| crystal | case | method | remark | quadrupole coupling C_Q of ⁷¹Ga [MHz] |
|---|---|---|---|---|
| a-InGaZnO4 (cooling rate 270 K/ps) | Ga atom (bonded to 4 O at 1.80 to 1.90 Å) (the higher in coupling of 2 such), pristine structure from quench run 7 | HSE06 on r2SCAN geometries | such values missed their lab check; a learned potential made the glass | -17.6 |